Simulation summary

gas-phase dissociative ionization e⁻ + Mo(NtBu)Br → Mo(NtBu)⁺ + Br + 2 e⁻ by B2GP-PLYP-D3(BJ)//ωB97X-D3(BJ) (remark: not checked against measurements; spin-contaminated) -> thermodynamic threshold energy at 0 K 10.48 eV
the gas-phase dissociative ionization e⁻ + CH2FCN → CH2F⁺ + CN + 2 e⁻, parent molecule: fluoroacetonitrile by ωB97M-V//ωB97X-D3(BJ) -> thermodynamic threshold energy at 0 K 14.16 eV
electron-induced heterolytic cleavage CrOF4 → CrF4⁻ + O⁺ in the gas phase by B2GP-PLYP-D3(BJ)//ωB97X-D3(BJ) (remark: not checked against measurements) -> thermodynamic threshold energy at 0 K 13.57 eV
electron-impact ion-pair formation of Mg⁺ and Cl⁻ from gas-phase MgCl by B2GP-PLYP-D3(BJ)//ωB97X-D3(BJ) (remark: not checked against measurements) -> thermodynamic threshold energy at 0 K 7.27 eV